Calculated properties

r2SCAN+rVV10 run on Fm-3m DyH2(110) on Cmcm SrSn(010) finished: ideal work of separation (W_sep) = 1.34 J/m2, shortest interatomic distance across the interface = 2.51 Å, contact potential difference = -0.34 eV
r2SCAN+rVV10 run on Tl(10-10)/ML MoSSe (S side down) junction finished: unrelaxed work of separation W_sep = 0.468 J/m2, monolayer–substrate separation = 2.895 Å, contact work function = 3.649 eV, vacuum-level shift ΔE_vac upon sheet adsorption = 0.252 eV
r2SCAN+rVV10 run on Ti5Si3(10-10) with a HfSiS(001) overlayer finished: ideal work of separation (W_sep) = 2.65 J/m2, shortest interatomic distance across the interface = 2.46 Å, contact potential difference = 1.14 eV
r2SCAN+rVV10 run on TiAl(001) with a MgF2(110) overlayer (remark: an idealized interface; this method failed its lab check) finished: frozen-ion inverse interfacial capacitance = -1.3 m²/F, added EOT (electronic response only) = -0.4 Å
r2SCAN+rVV10 run on Fe(100) with a MoSi2(001) overlayer finished: ideal work of separation (W_sep) = 4.17 J/m2, shortest interatomic distance across the interface = 2.23 Å, contact potential difference = 0.77 eV
r2SCAN+rVV10 run on SrF2(111) with an Ag2BaSnSe4(010) overlayer finished: ideal work of separation (W_sep) = 0.29 J/m2, shortest interatomic distance across the interface = 2.65 Å, interface dipole = 0.76 eV
r2SCAN+rVV10 with HSE06 band edges run on P-4m2 AlInP2(112) [zincblende (110)] on P-4m2 AlGaAs2(112) [zincblende (110)], fit 2 (remark: not checked against measurements) finished: valence band offset ΔE_v (positive if lower in the substrate) = -0.44 eV, conduction band offset ΔE_c (positive if lower in the substrate) = 0.00 eV
r2SCAN+rVV10 run on InSe(0001) [P63/mmc] with a Ba2ZrO4(001) overlayer finished: ideal work of separation (W_sep) = 0.30 J/m2, shortest interatomic distance across the interface = 3.21 Å, interface dipole = -0.59 eV
r2SCAN+rVV10 run on IrO2(101) with a Ti5Al2C3(0001) overlayer finished: ideal work of separation (W_sep) = 6.13 J/m2, shortest interatomic distance across the interface = 1.92 Å, contact potential difference = -0.57 eV
r2SCAN+rVV10 run on TiSi2(111) (C49 type) with a Co(0001) overlayer finished: equilibrium interfacial distance d_0 = 1.67 Å
r2SCAN+rVV10 with HSE06 band edges run on R-3c LaAlO3(10-14) on Pnma SrTa2O6(100) finished: valence band offset ΔE_v (positive if lower in the substrate) = 0.55 eV, conduction band offset ΔE_c (positive if lower in the substrate) = 0.99 eV
r2SCAN+rVV10 with HSE06 band edges run on SnSe2 on ZrNI finished: conduction band offset ΔE_c (positive if lower in the bottom layer) = -0.840 eV
r2SCAN+rVV10 run on pseudobrookite-structured Ta3N5(110) with a V(110) overlayer finished: equilibrium interfacial distance d_0 = 1.08 Å
r2SCAN with hybrid band edges run on a-Si0.5Y0.5O1.5N0.17 deposited on GaN (remark: a learned potential made the glass) finished: valence band offset ΔE_v (positive if lower in the insulator) = 0.633 eV
r2SCAN+rVV10 run on LaRhO3(100) with a Ga2AsP(112) [zincblende (110)] overlayer finished: ideal work of separation (W_sep) = 1.88 J/m2, shortest interatomic distance across the interface = 1.89 Å, interface dipole = 0.46 eV
r2SCAN+rVV10 run on LaCuO2(01-12) with a ZrRu(110) overlayer finished: shortest interatomic distance across the interface = 2.04 Å, interface dipole = 1.72 eV